With r2SCAN+rVV10, we obtain for cubic BP (110) on top of TiO<sub>2</sub> (101) (I4<sub>1</sub>/amd) a work of separation of 0.911 J/m^2, a minimum atom–atom distance between film and substrate of 1.46 Å and an interface dipole Δ of 0.291 eV. Calculations on thortveitite-type In<sub>2</sub>Si<sub>2</sub>O<sub>7</sub> (010) on top of cubic Si (111), lattice match 3 with r2SCAN+rVV10 yield a work of separation of 2.41 J/m^2, a minimum atom–atom distance between film and substrate of 1.68 Å and an interface dipole Δ of -1.15 eV. Calculations on InSe (0001) (P6<sub>3</sub>/mmc) on top of rhombohedral RbHoS<sub>2</sub> (0001) with r2SCAN+rVV10 yield a work of separation of 0.242 J/m^2, a minimum atom–atom distance between film and substrate of 3.71 Å and an interface dipole Δ of 2.29 eV. Calculations on α-Al (111) on top of trigonal Ge<sub>2</sub>Sb<sub>2</sub>Te<sub>5</sub> (0001) with r2SCAN+rVV10 (remark: this method failed a lab check: work of separation) yield a work of separation of 0.525 J/m^2. Calculations on P3121 BaZnO2(10-10) on P212121 KAs(010) with r2SCAN+rVV10 yield a work of separation of 0.710 J/m^2, a minimum atom–atom distance between film and substrate of 2.35 Å and an interface dipole Δ of 0.609 eV. With r2SCAN+rVV10, we obtain for tetragonal CuMnAs (001) on top of cubic ScAl<sub>3</sub> (100) a work of separation of 3.39 J/m^2, a minimum atom–atom distance between film and substrate of 2.43 Å and a contact potential difference (CPD) of 0.569 eV. Calculations on bilayer LiClO2 with r2SCAN+rVV10 yield a work of separation of 0.286 J/m^2, a shear stiffness of 31.4 GPa/nm and an interlayer gap d<sub>gap</sub> (nucleus to nucleus) of 1.29 Å. With r2SCAN+rVV10, we obtain for I4/mmm In(101) on P63/mmc Mo2GaC(0001) a work of separation of 3.24 J/m^2, a minimum atom–atom distance between film and substrate of 2.79 Å and a contact potential difference (CPD) of -0.776 eV. Calculations on tetragonal Sr<sub>4</sub>P<sub>2</sub>O (101) on top of tetragonal SnO<sub>2</sub> (100), lattice match 2 with r2SCAN+rVV10 yield a work of separation of 1.19 J/m^2, a minimum atom–atom distance between film and substrate of 2.43 Å and an interface dipole Δ of -3.45 eV. With r2SCAN+rVV10, we obtain for CaF<sub>2</sub> (111) covered by Zn (0001) (remark: this method failed a lab check: a work of adhesion's change between two substrates) a work of separation of 0.360 J/m^2, a work of adhesion (limited to the metal's work of cohesion) of 0.357 J/m^2 and a contact angle θ of 112 °. With r2SCAN+rVV10, we obtain for orthorhombic Si<sub>2</sub>N<sub>2</sub>O (110) on top of rhombohedral RhF<sub>3</sub> (01-12) a work of separation of 2.10 J/m^2, a minimum atom–atom distance between film and substrate of 1.75 Å and an interface dipole Δ of -1.30 eV. With r2SCAN+rVV10, we obtain for monoclinic SrBi<sub>2</sub>O<sub>4</sub> (100) on top of cubic CsPbBr<sub>3</sub> (100), lattice match 2 a work of separation of 0.314 J/m^2, a minimum atom–atom distance between film and substrate of 2.47 Å and an interface dipole Δ of -0.893 eV. Calculations on orthorhombic MoO<sub>3</sub> (100) on top of ε-GaSe (0001) with r2SCAN+rVV10 yield a work of separation of 0.180 J/m^2, a minimum atom–atom distance between film and substrate of 3.11 Å and an interface dipole Δ of 1.32 eV. Calculations on Fd-3m Fe3O4(111) on I4/mmm In(101) with r2SCAN+rVV10 yield a work of separation of 1.39 J/m^2, a minimum atom–atom distance between film and substrate of 2.24 Å and a contact potential difference (CPD) of 0.724 eV. With r2SCAN+rVV10, we obtain for cubic PtP<sub>2</sub> (100) on top of cubic Si (110), lattice match 2 a work of separation of 2.72 J/m^2, a minimum atom–atom distance between film and substrate of 2.28 Å and an interface dipole Δ of 0.421 eV. With r2SCAN+rVV10, we obtain for tetragonal CoPt (001) on top of trigonal SnS<sub>2</sub> (0001) (remark: this method failed a lab check: work of separation) a work of separation of 2.49 J/m^2.